Al2Ru (I4/mmm, no. 139), Fe at the Ru position (FeRu), -0.5% biaxial strain in the (001) plane, 1/9 doping by TPSS (remark: doubtful: it includes the strain energy of another functional's geometry) -> energy of substitution 1.01 eV
KLaO2 (R-3m, no. 166), neutral La vacancy (VLa), 28-atom simulation cell by DFT (PBEsol) -> total magnetic moment per cell 3 Bohr magnetons, largest atomic spin magnetic moment 0.222 Bohr magnetons
HfN4Ti5Zr2 (Amm2, no. 38) by DFT (PBEsol) -> cell volume per atom 13.3 A^3/atom
AgCuAl2O4 (P-6m2) by DFT (PBE) (remark: doubtful) -> orientationally averaged effective hole mass (harmonic average) 7.389 m0
Ge2LaMn2 (101) surface (I4/mmm, no. 139), 7.5 Å slab by DFT (PBEsol) -> work function φ 4.39 eV
As2Ni4Zr (001) surface (P42/mnm, no. 136), 7.4 Å slab by WC -> calculated VBM–CBM gap 0.00 eV
Bi5Si3 (Pm-3m, no. 221) by DFT (r2SCAN) -> formation energy from the elements 0.50 eV atom⁻¹
Cs2Se3 (Cmc21), (100) surface, 12.2 Å film by PBE0@PBE -> ionization potential 5.42 eV
GaIn3SSe5 (P1, no. 1) by DFT (LDA) (remark: doubtful) -> N(E) within ~0.4 eV of EF 0.035 states/eV per atom
GeMoSi5W2 (Cm, no. 8) by DFT (PBEsol) -> N(E) within ~0.4 eV of EF 0.154 states/eV per atom
CaCdBiF (P4/nmm), Sn substituting for Bi, 1 in 8 by MACE-MPA-0 (machine-learned potential) -> energy of substitution 0.14 eV
Bi4S3Se2Te (Cm, no. 8) by PBE+D3(BJ) -> formation energy from the elements -0.37 eV atom⁻¹
GeO8SiSn2 (Immm, no. 71) by DFT (PBE) -> average electron effective mass 0.22 m0
monoclinic CoGe (C2/m) by DFT (PBEsol) -> formation energy from the elements -0.29 eV atom⁻¹
Pb3STe2 (100) surface (I4/mmm, no. 139), 11.1 Å slab by DFT (PBE) -> electron affinity (EA) 4.34 eV
Ni6Pt (R-3m, no. 166), Pd at the Ni position (PdNi) (site 3 of 3), 4.17% Pd-doped by DFT (PBEsol) (remark: doubtful: differences from other cells or methods may come from unequal k-meshes, smearings or other settings) -> total magnetic moment per cell 16.74 Bohr magnetons, largest atomic spin magnetic moment 0.746 Bohr magnetons
AlAs2Ga (Pmc21, no. 26) by DFT (PBEsol) -> formation energy from the elements -0.36 eV atom⁻¹
YNi, (001) film, about 11 Å thick by DFT (PBEsol) -> a-axis lattice constant 4.058 Å, lattice constant b 7.064 Å, mean NN distance 2.586 Å, vertical distance between the top and bottom atoms 9.511 Å
AlGaS6Sc2 (R3, no. 146) by DFT (PBE) -> cell volume per atom 19.8 A^3/atom
B2 AlRh (Pm-3m), Pt substituting for Rh, 12.5% Pt by DFT (PBE) (remark: doubtful) -> N(E) within ~0.4 eV of EF 0.381 states/eV per atom
SrVN2 (P21/c), (010) surface, 11.0 Å film by DFT (PBE) -> work function φ 2.79 eV
HfO2, (001) film, about 8 Å thick by GLLB-SC -> calculated min. direct gap 6.385 eV
akimotoite (MgSiO3) (R-3), (10-11) surface, 3.9 Å film by PBE+D3(BJ) (remark: doubtful: it includes the strain energy of another functional's geometry) -> surface energy 1.86 J/m^2
4H-Cu (0001) surface, 4.1 Å slab by DFT (PBEsol) -> mean NN distance 2.506 Å, slab thickness between the outermost nuclei 2.039 Å, shortest interatomic distance 2.506 Å